DFT results

monoclinic HfO2 (space group P21/c), C on O's site next to W on Hf's site, in its lowest form at each charge
functional: r2SCAN
remark: the supercell may bias an open shell's anisotropy; not checked against measurements
minimum eigenvalue of the elastic dipole tensor P(q = -2), electron chemical potential at the VBM (positive for a defect that expands the host): 1.5 eV
elastic dipole tensor, middle principal component, q = -2, E_F at VBM, positive if the defect expands the lattice: 3.5 eV
largest principal elastic dipole component, q = -2, Fermi level referenced to and set at the VBM (positive sign for lattice dilation): 13.2 eV

clean Co(0001), intact adsorbed H2S, θ = 1.19 nm⁻²
functional: r2SCAN on r2SCAN+rVV10 geometries
remark: at best metastable, as a reacted form is lower
post-adsorption work function φ: 3.93 eV

bare tetragonal SrTiO3(001), SrO-ended, recoil ejection of O from the surface, kick along the outward normal to the O atom, which has 1 O-Ti and 4 O-Sr bonds to the surface and is outermost, 1.21 nm² cell at 0 K
functional: r2SCAN molecular dynamics
remark: not checked against measurements; the fragment may still share charge with the slab where its flight was stopped
estimated residual outward kinetic energy of O after escape, for a recoil energy of 10.05 eV: 0.50 eV

reactant complex of the gas-phase ligand exchange SiH2I2 + Al(N(CH3)2)3 → SiHI2N(CH3)2 + AlH(N(CH3)2)2, total electron spin 0
functional: ωB97X-D3(BJ)
entropy difference ΔS vs. free reactants (298 K, 1 bar): -178.8 J/(mol K)
length of the additional I-Al bond between the two reactants: 2.64 Å
Mayer bond order of the additional I–Al bond between the two reactants: 0.61
sum of Hirshfeld charges on the atoms of the first reactant: -0.06 e

C-type Y2O3, O_i center, charge +1, C1 symmetry, local vibrational mode: the only one, mainly a stretch of O-O
functional: PBEsol at r2SCAN's lattice
remark: its lab check passed, but had no case like this
harmonic wavenumber: 1012 1/cm

a free-standing (011) film of 12 cation layers cut from polar orthorhombic (Pca21) ZrO2, polar axis c, with 1 × (OH⁻ added on the positive face and H⁺ added on the negative face) per 38 Å² cell
functional: r2SCAN+rVV10
remark: not checked against measurements; the bare film is only metastable; sensitive to the arrangement of H
change in ionization potential relative to the bare film (from the bulk VBM, averaged over both surfaces): 0.20 eV

Al1 Nb3 (space group Pm-3n), unsupported Ø 0.92 nm nanowire with [110] axial orientation, made, periodic Al7Nb21 cell of 28 atoms, current parallel to the wire, at 300 K
functional: r2SCAN
remark: not checked against measurements; magnetic here, unlike the bulk, perhaps spuriously; functionals differ widely on its moments
conductance in the ballistic limit: 1.32 G₀
area-normalized ballistic conductance: 0.152 ×10¹⁵ S/m²
ballistic conductance per unit area relative to bulk: 0.152
(σ/τ)/(σ/τ)_bulk at equal constant τ: 0.0810
majority-spin ballistic conductance fraction G_maj/(G_maj + G_min): 54 %

Mo1 Si2 (space group I4/mmm), 0.2 at.% Mo-rich
functional: r2SCAN + transition-state theory with r2SCAN vibrations
remark: this method missed its lab check on diffusion in compounds; uses lower magnetic states in which it wasn't relaxed; may not be converged with the cell's size; a lower path may exist
E_a of Mo net-transport diffusivity (not tracer) at 300 °C, ⊥ c: 1.27 eV
log10 of the mass-transport (not tracer) diffusion coefficient of Mo in cm²/s at 100 °C in the basal plane: -22.0
log10 of the mass-transport (not tracer) diffusion coefficient of Mo in cm²/s at 300 °C in the basal plane: -16.0
log10 of the mass-transport (not tracer) diffusion coefficient of Mo in cm²/s at 400 °C in the basal plane: -14.4
frequency factor D_0 for net molybdenum transport perpendicular to the c axis (not tracer diffusion): 1e-05 cm²/s
V_a of basal-plane D_Mo (net-transport diffusivity, not tracer): 0.23 atomic volumes